Computed values

amorphous Al2O3 with a surface F coverage of 7.2 nm⁻², etch step HF(g) → F (on 1 Al) + H (on 1 O), with the surface's O-Al and O-Al parted (HF splitting its H-F bond, starting over Al and O), periodic slab with a lateral area of 1.11 nm² / r²SCAN+rVV10 (remark: not checked against measurements; one patch of a glass that a learned potential made; other bonds change too; the surface is metastable, as it has a lower form) / energy change for the same dissociation from isolated reactants to the lowest-energy product found, in any bonding arrangement: -2.09 eV